V_O with added N near the a-HfO<sub>2</sub>/a-InGaZn<sub>4</sub>O<sub>7</sub> interface, 0.9 Å from interface 2 on the amorphous InGaZn<sub>4</sub>O<sub>7</sub> side by HISS (remark: one site in one model; a nearby site is lower; a lower state of another sort isn't counted; a lower structure may be missing; includes a wider rearrangement of the stack; not checked against measurements) -> dissociation energy for release of a free N atom, E<sub>F</sub> = E<sub>VBM</sub> of a-InGaZn<sub>4</sub>O<sub>7</sub> 12.17 eV
an O vacancy with added N near the interface of amorphous HfO2 on amorphous InGa3Zn2O8, 5.8 Å into the amorphous HfO2 from interface 1 by r2SCAN (remark: one site in one model; a lower structure may be missing; the defect moves or rebonds away from this site; includes a wider rearrangement of the stack; not checked against measurements) -> energy required to remove the N atom to a free neutral atom at fixed defect charge +2 1.98 eV, energy required to remove the N atom to a free atom, with the Fermi level at the CBM of amorphous InGa<sub>3</sub>Zn<sub>2</sub>O<sub>8</sub> 1.98 eV
V_O with added N near the a-HfO<sub>2</sub>/a-SiO<sub>2</sub> interface, 2.0 Å from interface 1 on the amorphous HfO<sub>2</sub> side by HSE06 (remark: one site in one model; the defect moves or rebonds away from this site; a lower structure may be missing; not checked against measurements) -> energy required to remove the N atom to a free neutral atom at fixed defect charge +2 1.29 eV, binding energy of N relative to a free N atom (positive if bound), Fermi level at midgap of amorphous HfO<sub>2</sub> 5.10 eV
V_O with added N near the a-SiO<sub>2</sub>/a-InGaZnO<sub>4</sub> interface, 2.2 Å from interface 2 on the amorphous InGaZnO<sub>4</sub> side by HISS (remark: one site in one model; not checked against measurements) -> energy required to remove the N atom to a free neutral atom at fixed defect charge 0 4.46 eV, energy required to remove the N atom to a free atom, with the Fermi level at the CBM of amorphous InGaZnO<sub>4</sub> 5.20 eV